Within rev-vdW-DF2, HCHO* → HCO* + H* on ethylbenzene-precovered Ru(0001) (1.3 molecules/nm²) (1.59 nm² cell, PhEt: ethylbenzene) is found to have a breaking C-H bond distance at the TS of 1.54 angstrom, a ν‡ (magnitude of the imaginary frequency, fixed slab) of 694 cm^-1, a q_Bader(ads) at the TS of -0.68 e and a zero-point energy contribution to the forward activation barrier of -0.07 eV.
The etch step (*N)2(*NH)Si(OH) + H2O(g) + H2O(g) → (*N)(*NH)Si(OH)2 + *NH + H2O(g) (H2O breaking the Si-N back bond (to *N), with a second H2O as the proton's relay) on β-Si3N4(0001) with 6.0 OH and 6.0 NH per nm² (1.50 nm² cell) was studied in r2SCAN+rVV10 (remark: one edge is a state of the slab's back; the surface is metastable, as it has a lower form), where its HOMO level of the slab before the etch step (E_vac = 0) equals -6.62 eV, its slab LUMO energy vs. vacuum before the reaction step equals -1.99 eV, its vacuum-aligned highest occupied level of the product slab, free of gaseous products equals -6.28 eV and its bottom of the slab's unoccupied states relative to vacuum at the end of the step, with any evolved gas removed equals -1.63 eV.
Within r2SCAN+rVV10, a free-standing Hf0.5Zr0.5O2 slab (parent phase: tetragonal P42/nmc, orientation: (101), cation layers: 6) (indexed on a 3.6 × 3.6 × 5.2 Å cell, Hf and Zr in alternate planes, with 2 H2O taken up on each face, doped with 2 N for O and 1 O vacancy per 45 Å² cell, dopants in the outermost cation layer at the face with the higher vacuum level before doping) (remark: not checked against measurements) is found to have a mean number of cations bound to NH2 of 1.5, a mean bond length of NH2 of 2.19 Å, a mean Bader charge of NH2 of -0.61 e, a d_min(N–V_O) of 1.50 angstrom, a d_min(N–N) of 2.98 angstrom and a shortest distance from O vacancy to N of 3.17 Å.
Within HSE06 ΔSCF on r2SCAN+rVV10 geometries, an F atom (in F4Ta; bonded to Ta, and to Hf of the surface; F-Ta 2.13 Å, F-surface Hf 2.08 Å) of reacted TaF5 (split into F4Ta (on Hf and O) and F (on Hf)) on pristine monoclinic HfO2(-111) (coverage 0.76 per nm²) (remark: not checked against measurements; other products may be lower) is found to have a F 1s CLS relative to gas-phase TaF5 (F bonded to Ta, averaged over 5 atoms) of -2.81 eV.
A defect pair of a substitutional Au atom and Fe in an interstitial position in c-Si (charge +1, spin 1, about Cs symmetry, nucleus: Fe with 9 Si at 2.42 to 2.86 Å and 1 Au at 2.59 Å, part of the defect and with the most spin) was studied in DD-PBE0 on HSE06 geometries (remark: transition-metal guests' couplings missed their lab check; may be spin-contaminated; the orbital term is left out, and may be large), where its isotropic component of the ⁵⁷Fe A tensor equals -7.26 MHz and its axial component T of the ⁵⁷Fe hyperfine tensor (A∥ = a_iso + 2T) equals 1.83 MHz.
the cleavage by HF2⁻ with NH4⁺ of the Si–O bond of Si(NH2)2(OH)–OSiH3, a silicon oxynitride cluster, in aqueous medium (3 further explicit waters, etchant at 1 mol/L, its parts already together, associative path) was studied in LC-ωPBE-D3(BJ)/SMD//B3LYP-D4 (remark: this method missed its lab check; probably overstates the barrier, as another protonated group would leave first), where its largest free energy barrier at 25 °C measured from the reactants or any preceding minimum equals 92.6 kJ/mol and its log10 k (Eyring, per bond, k in s⁻¹, 25 °C, 1 M preassociated etchant) equals -3.4.
Within PBE0-D3(BJ) on a saddle from the learned potential OrbMol-v2, the gas-phase oxygen transfer Ru(CH3)Cp(CO) + N2O → RuO(CH3)Cp(CO) + N2 (remark: not checked against measurements; DFT didn't confirm this saddle; a far lower saddle may exist) is found to have an electronic energy of the step 2 of 2 transition state on the triplet surface relative to separated reactants of 61.1 kJ/mol.
The reaction N2H4(g) + CH3* → N2H3* + CH4(g) (exchange with a surface group; the molecule's H atom bonds to the surface group's C atom, and the rest of the molecule stays on the surface) at a surface Ga atom on otherwise adsorbate-free GaN(10-10) surface (a neighbouring N bears H, 1.32 nm² cell) was studied in HSE06-D3(BJ)//r2SCAN+rVV10 (remark: not checked against measurements), where its E_a (relative to the adsorbed state) equals 2.05 eV, its E_TS relative to separated reactants equals -0.06 eV and its activation energy of the reverse reaction starting from the adsorbed products equals 0.80 eV.
The reaction Si-N + HBr → Si-Br + H-N of one molecule with one Si-N bond in amorphous-phase Hf2Si2O5N2 (at one 1.78 Å bond picked for a low product and as typical, with the attacked Si bonded to 3 O and 1 N, and the leaving N to 3 Si at angles of 116° and 120° to the bond, in the product) was studied in r2SCAN+rVV10 (remark: a learned potential made the glass; the molecule falls apart with next to no barrier), where its distance between the attacked Si and the leaving N equals 3.58 angstrom, its Si(attacked)–Br(molecule) distance equals 2.15 angstrom, its d(Br_molecule–H_transferred) equals 2.51 angstrom and its distance d(N–H) between the leaving and transferred atoms equals 1.02 angstrom.
the reaction Ni(acac)* + H* → Ni* + Hacac* on Al-terminated NiAl(100) (Hacac: acetylacetone (enol), acac: acetylacetonate) was studied in rev-vdW-DF2 (remark: this method puts whole depositions too far uphill), where its ΔE_rxn (species adsorbed separately) equals 0.40 eV.
Within LAK on r2SCAN geometries, a Zn atom (bonded to 4 O; 3.86 Å from the defect) at an O vacancy (charge 0; the missing O was bonded to 2 In, 1 Ga and 1 Zn; nearest metals In at 2.3 Å, In at 2.4 Å, Zn at 2.5 Å, Ga at 3.0 Å and Zn at 3.2 Å) in amorphous InGaZnO_x (In/Ga/Zn molar ratio 2/1/3) (remark: such values missed their lab check; a learned potential made the glass) is found to have a ⁶⁷Zn quadrupole coupling constant (C_Q) of -24.9 MHz.
Within RPBE//r2SCAN+rVV10, the reaction SiH3* → SiH2* + H* (further dissociation; following SiH3(NiPr2) → SiH3* + NiPr2*; the grafted Si is bonded to one Ge of the surface) on clean buckled-dimer Ge(100)-p(2×2) (1.28 nm² cell) (remark: not checked against measurements; a lower path may exist; a spin crossing wasn't calculated; a structure isn't fully relaxed; its electronic state is in doubt) is found to have an activation energy E_a of 1.36 eV.
the gas-phase dissociative electron attachment e⁻ + CoCp(vtms) → Co(vtms) + Cp⁻ (vtms: vinyltrimethylsilane) was studied in r2SCAN-D4//ωB97X-D3(BJ) (remark: not checked against measurements; a ground state's spin is unsure), where its 0 K thermochemical threshold energy equals 2.31 eV.
A free-standing 2.2 nm thick (0001) film of NbSi2 (P6222) (10 atomic layers) was studied in RPBE on rescaled r2SCAN geometries (remark: not checked against measurements), where its energy ΔE above the bulk crystalline phase (T = 0 K) equals 0.178 eV/atom and its excess energy per unit nominal surface area at 0 K equals 2.10 J/m^2.
A Zn atom (neighbours O at 1.90, 2.05 and 2.08 Å; H at 1.66 Å; nearest metal Zn at 2.81 Å; 1.66 Å from the defect) at an O vacancy holding one H (charge -1; as H on metal; the missing O was bonded to 1 In, 1 Ga and 1 Zn; nearest metals In at 1.9 Å, Ga at 2.0 Å, Zn at 2.4 Å, In at 2.5 Å and Ga at 3.0 Å) in amorphous InGaZnO_x (In/Ga/Zn molar ratio 3/2/1) was studied in LAK on r2SCAN geometries (remark: such values missed their lab check; a learned potential made the glass; it may ionize in a larger cell; metals trap two of the electrons, and in HSE06 such forms are almost never as stable as charge +1; includes a lasting rearrangement of the glass), where its ⁶⁷Zn quadrupole coupling constant (C_Q) equals 30.1 MHz and its quadrupolar asymmetry parameter η_Q equals 0.46.
The reaction O-SiH3* + glycol → O-SiH2(OCH2CH2OH)* + H2 (co-reactant's ligand exchange; following O-H* + SiH3(NiPr2) → O-SiH3* + HNiPr2; the grafted Si is bonded to one O of the surface) on low-cristobalite SiO2(101) carrying 4.9 single (Q³) SiOH groups per 100 Å² (1.63 nm² cell) was studied in HSE06-D3(BJ)//r2SCAN+rVV10 with a ωB97M-V cluster correction (remark: not checked against measurements), where its reactant E_ad (negative for exothermic adsorption) equals -0.99 eV, its net energy change from isolated reactants to isolated products equals -1.46 eV, its energy change on going from infinitely separated reactants to surface-bound products, before any desorb equals -1.51 eV and its energy cost of releasing the product molecule from the surface into the gas phase equals 0.05 eV.
trisilylamine adsorbed on bare Pd(111) (coverage 0.95 per nm², reacted: split into Si3NH6 (on Pd) and 3 × H (on Pd), 3 Si-H bonds opened) was studied in rev-vdW-DF2, where its minimum Si-Pd distance between adsorbate Si and surface Pd equals 2.31 angstrom.
Within G0W0@ωB97X-D3(BJ)//ωB97X-D3(BJ), gaseous InCl(NH2) (name: amidochloroindium) (remark: not checked against measurements) is found to have an electron binding energy of occupied level 1, numbered downward from the highest with degenerate levels taken together of 8.6 eV, an electron binding energy of occupied level 2, numbered downward from the highest with degenerate levels taken together of 9.8 eV, an electron binding energy of occupied level 3, numbered downward from the highest with degenerate levels taken together of 10.3 eV, an electron binding energy of occupied level 4, numbered downward from the highest with degenerate levels taken together of 11.2 eV, an electron binding energy of occupied level 5, numbered downward from the highest with degenerate levels taken together of 11.9 eV and an electron binding energy of occupied level 6, numbered downward from the highest with degenerate levels taken together of 12.4 eV.
Within TASK, oxygen interstitial near the interface between orthorhombic Hf0.5Zr0.5O2(100) and amorphous SiO2 (0.5 Å into the amorphous SiO2 from interface 2, bonded to 1 O + 1 Zr at charge 0, bonded to 1 Hf + 1 Si + 1 Zr at charge -2) (remark: one site in one model; shallow levels aren't counted) is found to have a favored charge state at E_F = E_V of orthorhombic Hf0.5Zr0.5O2 of 0.00 e and a lowest-formation-energy charge state at the CBM of orthorhombic Hf0.5Zr0.5O2 of -2 e.
PtSSe on PtSe2 with the S plane at the interface (S-Pt-Se upward), AbC CbA stacking (sites lettered from the bottom, anions in capitals, strained to a common lattice) was studied in HSE06-D3(BJ) on r2SCAN+rVV10 geometries (remark: not checked against measurements), where its out-of-plane potential difference (top minus bottom, in vacuum) equals 731.9 mV.
Within r2SCAN+rVV10, the band of the antisymmetric N-H stretch of NH2 bonded to Mo and N (one mode per cell) at the reacting site after the step N2H4 → NHNH2* + H* (N2H4 dissociates at a bond to H) on bare molybdenum (110) substrate (1.1 nm² cell) (remark: not checked against measurements; the product may have lower forms) is found to have an infrared intensity per cell for polarization perpendicular to the surface of 0.0 km/mol.
A surface As atom (bonded to 3 In, and to W of the adsorbate; 0.4 Å below the adsorbate-free surface's top heavy atom) beside the adsorbed product of the step WF6 → WF5* + F* on bare InAs(110) (coverage 0.64 per nm²) was studied in PBEsol ΔSCF on r2SCAN+rVV10 geometries (remark: its lab check passed, but had no case like this; the product may have lower forms; less sure, as electrons probably drifted into a level that the hole pulls down), where its binding energy offset of the arsenic 3d5/2 photoemission peak from the substrate's own peak equals 0.22 eV.
gaseous Ni(MeCp) (name: (methylcyclopentadienyl)nickel) was studied in G0W0@ωB97X-D3(BJ)//ωB97X-D3(BJ) (remark: not checked against measurements), where its electron binding energy of occupied level 25, numbered downward from the highest with degenerate levels taken together equals 20.9 eV, its electron binding energy of occupied level 26, numbered downward from the highest with degenerate levels taken together equals 21.9 eV, its electron binding energy of occupied level 27, numbered downward from the highest with degenerate levels taken together equals 23.5 eV and its electron binding energy of occupied level 28, numbered downward from the highest with degenerate levels taken together equals 26.4 eV.
An O atom (bonded to 1 In and 3 Zn; 3.23 Å from the defect) at interstitial H (charge +1; as a hydroxyl; nearest metals Zn at 2.3 Å, Zn at 2.5 Å, In at 2.7 Å, In at 2.7 Å and In at 2.7 Å) in a-InZnO (In:Zn = 1:2) was studied in DFT (r2SCAN) (remark: such values missed their lab check; a learned potential made the glass), where its C_Q(¹⁷O) equals 1.67 MHz and its quadrupolar asymmetry parameter η_Q equals 0.66.
a single Co impurity in organosilicate low-k glass (SiCOH) with one methyl group for each three Si (charge +2, Fermi level at mid-gap, mean over cells' lowest sites) was studied in PBEsol on r2SCAN geometries (remark: not checked against measurements; the glass is a bond-switching model), where its solution energy relative to bulk Co equals 5.45 eV and its solution energy relative to an isolated Co atom equals -0.37 eV.
Rh migration by the vacancy mechanism in WC (P-6m2) (on W's site, paired with a vacancy of W) was studied in PBEsol on r2SCAN geometries (remark: not checked against measurements), where its E_b(solute–vacancy), with E_b > 0 for attraction equals 0.62 eV.
Within hybrid DFT (HSE06), a Rh dopant on a Zr site in monoclinic ZrO2 (charge +2, spin 3/2, about C1 symmetry, nucleus: O with 1 Rh at 1.83 Å and 2 Zr at 2.29 to 2.56 Å, 1.83 Å from the atom with the most spin) (remark: a lower, rearranged state exists) is found to have a smallest-magnitude principal value of the ¹⁷O hyperfine tensor of 14.2 MHz, a principal component of A(¹⁷O) with the second-largest magnitude of -22.1 MHz, a ¹⁷O principal hyperfine coupling constant (largest in magnitude) of -41.0 MHz and a core contribution to the ¹⁷O Fermi contact term of 26.1 MHz.
Vacancy-mediated Pt diffusion in Hf (P6_3/mmc, #194) (on Hf's site, paired with a vacancy of Hf) was studied in DFT (r2SCAN), where its magnetic moment of Pt in the lowest-energy state equals 0 Bohr magnetons, its ΔV_rel (ground state) equals -16.0 Å³ and its closest Pt-Hf contact in the lowest-energy structure equals 2.74 angstrom.
F⁻-induced Si–O bond scission in the SiO2 model cluster Si(OSiH3)F2-OSiH3 in water (1 further explicit water, etchant at 1 mol/L, associative path) was studied in B3LYP-D4/C-PCM (remark: this method missed its lab check; with so few waters the barrier may be far off), where its ΔG(lower → upper point) at T = 25 °C using the barrier-determining pair from ωB97M-V equals 92.5 kJ/mol.
a free film of α-PbO2-type (Pbcn) GeO2 (with water at a chemical potential of -1.5 eV from a free molecule's energy at 0 K, from bulk and surface energies alone) was studied in LDA on r2SCAN+rVV10 geometries (remark: the same calculation in r2SCAN+rVV10 missed its lab check; rough under about 2 nm), where its thickness below which it is more stable than the rutile (P42/mnm) phase (at that phase's density) equals 0.71 nm.
the gas-phase ligand exchange Hf(CH3)3Cl + Al(CH3)3 → Hf(CH3)4 + Al(CH3)2Cl was studied in collision-limit rate theory on ωB97M-V//ωB97X-D3(BJ) (remark: not checked against measurements; no saddle was found, and the real rate may be far lower), where its log10 P_rxn per collision (upper limit, 100 °C, high-P limit) equals -6.1, its log10 P_rxn per collision (upper limit, 200 °C, high-P limit) equals -4.8, its log10 P_rxn per collision (upper limit, 300 °C, high-P limit) equals -4.0 and its log10 P_rxn per collision (upper limit, 400 °C, high-P limit) equals -3.3.
Within PBEsol on HSE06 geometries, a Cr dopant on a Mg site in rock-salt MgO (charge +1, spin 3/2, about Oh symmetry, nucleus: Cr with 6 O at 2.02 Å, part of the defect and with the most spin) (remark: not checked against measurements) is found to have a ⁵³Cr quadrupolar coupling constant C_Q of 0.00 MHz.